Calculated properties

r²SCAN+rVV10 predicts that one NO molecule on free-standing monolayer h-BN with a triangular nine-atom hole (six B and three N) whose 9 rim atoms each carry one H (remark: r2SCAN+rVV10 missed its lab check on the few such cases measured; only a gas that has settled in a well meets a barrier) has a permeation transition-state energy relative to the gas phase of -0.064 eV.
rev-vdW-DF2 on r²SCAN+rVV10 geometries gives one molecule of H2O on freestanding holey graphene with one carbon hexagon removed and the 6 C atoms bordering the hole exchanged for O (remark: r2SCAN+rVV10 missed its lab check on the few such cases measured; partly strain, at r2SCAN+rVV10's lattice constant) a permeation transition-state energy relative to the gas phase of 0.013 eV and a penetration barrier relative to the physisorption minimum of 0.289 eV.